Simulation summary

1. 4H-carborundum, Ga–vacancy complex (Ga_Si–v_C), h site of Si, k site of C, net magnetization 1 μB in the 0 charge state and 0 μB in the -1 charge state, 0 charge state in a metastable structure: HSE06 + one-dimensional multiphonon theory (remark: such values missed their lab check badly, and real capture can be far faster) electron capture cross-section σ_n at 300 K via direct multiphonon emission, defect charge q = 0 before capture 3.7e-16 cm², electron capture cross-section σ_n at 150 K via direct multiphonon emission, defect charge q = 0 before capture 5e-16 cm², electron capture cross-section σ_n at 450 K via direct multiphonon emission, defect charge q = 0 before capture 3e-16 cm², direct multiphonon electron capture coefficient at 300 K for the defect in charge state 0 7.3e-09 cm³/s, E_a of the electron capture cross section around 300 K, defect initially in charge state 0 -0.01 eV